Computed values

formula  space group  case  functional  result
ordered NbAs0.25P0.75  C2  +3% uniaxial strain along [010]  PET-OMAD-S (machine-learned potential)  E(ε) − E(0) 6.674 meV/atom; uniaxial stress σ (positive in tension) 4.420 GPa
carbon  -  two-dimensional (2D) nanosheet, -1% uniaxial strain in its plane, at right angles to a shortest lattice vector  AIREBO (force field)  E(ε) − E(0) 2.264 meV/atom; uniaxial stress as force per unit width (positive for tension) -2.902 N/m
rocksalt palladium hydride  -  +1.6% biaxial strain in the (001) plane  MACE-MPA-0 (machine-learned potential)  E(ε) − E(0) 0.736 meV/atom; mean in-plane stress (negative in compression) 0.792 GPa
Ni2PtMn  Pmm2  -1.6% biaxial strain in the (010) plane  SevenNet-0 (machine-learned potential)  E(ε) − E(0) 3.819 meV/atom; mean in-plane stress (negative in compression) -3.205 GPa
Ga4Tl4SSe7  Pm  +3% biaxial strain in the (001) plane  PET-OMat-S+D3(BJ) (machine-learned potential)  E(ε) − E(0) 11.14 meV/atom; mean in-plane stress (negative in compression) 2.077 GPa
karrooite (magnesium dititanate)  Cmcm  +1% biaxial strain in the (100) plane  rigid-ion Morse (force field)  E(ε) − E(0) 1.478 meV/atom; mean in-plane stress (negative in compression) 2.023 GPa
Fe3CoPd4Ni4  Pmm2  -0.8% biaxial strain in the (001) plane  MACE-MPA-0 (machine-learned potential)  E(ε) − E(0) 1.326 meV/atom; mean in-plane stress (negative in compression) -2.097 GPa
Sn2Cu3Ni3  Pm  +0.75% uniaxial strain along [001]  MACE-MPA-0 (machine-learned potential)  E(ε) − E(0) 0.289 meV/atom; uniaxial stress σ (positive in tension) 0.892 GPa
Ti2LaKO6  Pmm2  +2.4% uniaxial strain along [001], other dimensions held  PBE  E(ε) − E(0) 1.165 meV/atom; uniaxial stress σ (positive in tension) 1.494 GPa
SnGe2N4  R3m  +2.4% shear strain between [1-100] and [11-20]  PBEsol  E(ε) − E(0) 2.732 meV/atom; τ 3.301 GPa
CuNiCo2  Pmm2  -2.4% biaxial strain in the (001) plane  EAM (force field)  E(ε) − E(0) 11.65 meV/atom; mean in-plane stress (negative in compression) -7.063 GPa
In5GaN6  P3m1  -1% uniaxial strain along [0001]  PBE  E(ε) − E(0) 0.975 meV/atom; uniaxial stress σ (positive in tension) -1.893 GPa